Simulation summary

compound, symmetry, system, theory, remark, result
(10-10) Co3FeY2 surface, "P6_3/mmc, #194", d_slab = 13.2 Å, DFT-HSE06, doubtful: it includes the strain energy of another functional's geometry, surface energy 0.94 J/m2
CdMgS2, "Pmc2_1, #26", "neutral Mg on the Cd site, 32-atom simulation cell, with respect to the elemental phases", DFT (LDA), doubtful: it includes the strain energy of another functional's geometry, formation energy -1.51 eV